Calculated properties

r2SCAN meta-GGA run on Cr2Ni3Pt3 in #47 finished: local magnetic moment on Cr = 2.93 Bohr magnetons